Formula & Space group & Method & Remark & Formation energy referenced to the Immm phases of Pb2GeTe3 and Pb2GeSe3 [meV atom⁻¹] \\
\hline
Pb2GeTe2Se & C2/c & r2SCAN0 & doubtful: it includes the strain energy of another functional's geometry & 6.691 \\
Pb2GeTeSe2 & C2/m & r2SCAN0 & doubtful: it includes the strain energy of another functional's geometry & 7.627 \\
ordered Pb2GeTe0.5Se2.5 & C2/m & hybrid DFT (HSE06) & doubtful: it includes the strain energy of another functional's geometry & 2.809 \\